PBEsol gives diffusion of the pair of substitutional Ag and a vacancy on Si sites along the (114)[1-10] symmetric tilt grain boundary in C11b WSi2 (remark: not checked against measurements; may be too low, as the bulk's cell is small) a segregation energy from the same defect in bulk WSi2 (negative if bound) of -3.80 eV.